First-principles data

Crystal; Space group; System; Theory; Remark; ΔHf [eV per atom]
HfPt2S6; C2/m; -; vdW-DF-cx; doubtful: it includes the strain energy of another functional's geometry; -1.0
ZrPt2S6; C2/m; -; LDA; doubtful: it includes the strain energy of another functional's geometry; -0.9
Pb2Sn4ZnCdTe8; Fmmm; -; r²SCAN; -; -0.3
Ge2SnSSe2; C2; C2 order with 56% unlike pairs; OFR2; doubtful: it includes the strain energy of another functional's geometry; -0.3
Mo6AgSe8; R-3; -; HSE06; -; -0.5
W2CrRuN4; P3m1; -; SevenNet-0 (machine-learned potential); -; -0.1
W2CoPt2Si4; P3m1; -; LDA; -; -0.1
TiPtNiHg; I-4m2; -; r²SCAN; -; -0.4
TaTi3Bi2P2; P3m1; -; SCAN+rVV10; -; -0.7
Zr4TaC3N2; R-3m; -; PET-OMAD-S (machine-learned potential); -; -1.4
Li2RuO3; C2/c; 56% unlike-species pairs, C2 ordering; SOGGA11; doubtful: it includes the strain energy of another functional's geometry; -1.3
CrPt9Au2; P4/mmm; -; r²SCAN; doubtful; -0.1